amorphous SiO2 with 4.1 OH per nm², band of the rock of CH3 bonded to N (mixed with the antisymmetric deformation of CH3 bonded to N; the highest in wavenumber of 3 such; 2 modes per cell) at the reacting site before the step O-H* + O-Hf(C5H5)(NMe2)2* → (O)2Hf(C5H5)(NMe2)* + HNMe2 (earlier: HfCp(NMe2)3 binds at O-H and loses NMe2 as HNMe2), 1.5 nm² cell / rev-vdW-DF2 (remark: such values missed their lab check in r2SCAN+rVV10; one small patch, and a learned potential made the glass) / intensity-weighted band center in the harmonic approximation 1236 cm^-1
Si(110) surface with all other sites capped by H, band of the symmetric B-H stretch of BH2 bonded to Si (one mode per cell) at the reacting site after the step BH3(g) → BH2* + H* (at two bonded surface atoms (bare Si and bare Si)), 1.3 nm² surface cell / GGA-PBEsol (remark: the product may have lower forms) / harmonic wavenumber 2498 cm^-1
beta-silicon nitride (space group P6₃/m), C at the Si position (C_Si), charge +1, Cs symmetry, local vibrational mode: the highest of 2, mainly a stretch of N-C / HSE06 at r²SCAN's lattice / harmonic wavenumber 1305 cm^-1
hydroxylated m-HfO₂(1̄11) surface (OH coverage: 2.3 nm⁻² terminal, 2.3 nm⁻² bridging), band of the bend of OH bonded to two Hf (mixed with the bend of CH bonded to two C; the higher in wavenumber of 2 such; one mode per cell) at the reacting site after the step OH* + aniline → NHPh* + H2O, 1.3 nm² surface cell / GGA-PBEsol (remark: such values missed their lab check in r2SCAN+rVV10; the product may have lower forms) / harmonic wavenumber 924 cm^-1
InGaZnO4 (space group P2/m), vacancy of O next to interstitial H, Ga and Zn ordered in rows, charge +1, Cs symmetry, local vibrational mode: the 3rd highest of 3 / r2SCAN meta-GGA / harmonic wavenumber 842 cm^-1 / ω_harm (84-site cell, 1 k-point) 864 cm^-1
H/4H-SiC(0001) (1 ML, Si on-top sites), band of the antisymmetric deformation of CH3 bonded to Si (6 modes per cell) at the reacting site after the step Si-H* + SiMe3(NMe2) → Si-SiMe3* + HNMe2, 1.0 nm² surface cell / rev-vdW-DF2 (remark: the product may have lower forms) / intensity-weighted band center in the harmonic approximation 1406 cm^-1